We ran PBE on Sc<sub>2</sub>InHf<sub>2</sub>N<sub>5</sub> (space group R-3m) (+2% axial strain in the [11-20] direction) and found that its E<sub>strain</sub> is 4.785 meV per atom and its uniaxial stress (tension positive) is 5.883 GPa.
When Y<sub>3</sub>InN<sub>4</sub> (space group Pm-3m) is calculated with LDA, the heat of formation is -1.50 eV per atom.
We ran PBE on Ge<sub>2</sub>SbGaTe<sub>5</sub> (space group P3m1) (under biaxial strain of +0.8% in the (0001) plane) and found that its average DOS within approximately ±0.2 eV of the Fermi level is 0.249 states/eV per atom.
We ran PBE on Pb6HgZnSe8 (space group P2/m) (-1.2% biaxial strain in the (001) plane) and found that its V/N is 29.0 Å^3/atom.
When AlB<sub>7</sub>As<sub>8</sub> (space group P-6m2) is calculated with PBE+D3(BJ), the heat of formation is 0.63 eV per atom.
We ran PET-OMat-S (machine-learned potential) on ordered K<sub>0.75</sub>Na<sub>0.25</sub>Au<sub>2</sub> (space group P3m1) and found that its V/N is 23.0 Å^3/atom.
When Pb<sub>2</sub>HfSnO<sub>6</sub> (space group Fm-3m) is calculated with PBE (remark: doubtful: it includes the strain energy of another functional's geometry), the heat of formation is -1.92 eV per atom.
When CrWN<sub>2</sub> (space group Pmm2) is calculated with PBE (remark: doubtful), the maximum first-shell bond length around nitrogen is 2.145 Å.
When ScCu2GaO4 (space group P-3m1) (+3% biaxial strain in the (0001) plane) is calculated with MACE-MPA-0 (machine-learned potential) (remark: without LO-TO splitting), the highest Γ-point phonon frequency is 674 cm⁻¹.
We ran GW (G₀W₀@PBE) on SrCa<sub>2</sub>F<sub>6</sub> (space group P-3m1) and found that its calculated E<sub>gap</sub> is 10.34 eV.
When lithium niobate-type TiFeO<sub>3</sub> is calculated with PBEsol, the heat of formation is -2.27 eV per atom. In experiments on TiFeO3 (ilmenite, R-3), the formation enthalpy is -1231.3 kJ/mol, or -2.5523 eV/atom (298 K).
When B<sub>2</sub>NP (space group P3m1) is calculated with HSE06, the calculated E<sub>gap</sub> is 1.32 eV.
When ordered CdTe<sub>0.5</sub>S<sub>0.5</sub> (space group P4/mmm) is calculated with LDA, the V/N is 23.3 Å^3/atom.
We ran LDA on Nb2SiAs (space group P63/mmc) (remark: doubtful: it includes the strain energy of another functional's geometry) and found that its heat of formation is -0.50 eV per atom.
When SnWO<sub>5</sub> (space group I4mm) (at 20 GPa) is calculated with MACE-MPA-0 (machine-learned potential), the V/N is 15.6 Å^3/atom.
When ordered NiGe<sub>0.5</sub>Si<sub>0.5</sub> (space group P2<sub>1</sub>) (under biaxial strain of -2% in the (001) plane) is calculated with PET-OMat-S (machine-learned potential), the E<sub>strain</sub> is 2.725 meV per atom and the avg. in-plane stress (+ = tension) is -1.479 GPa.